- CaMo2O5 (P21/m), +3% biaxial strain in the (100) plane: TM density of states N(E) averaged over approximately E_F ± 0.4 eV 0.454 states/eV per atom
- L10 NiPd (P4/mmm): PBEsol+SOC (remark: doubtful: the run may have ended in a false, metastable or unconverged electronic or spin state) density of states N(E) averaged over approximately E_F ± 0.4 eV 1.898 states/eV per atom, maximum atom-resolved spin moment 0.001 μ_B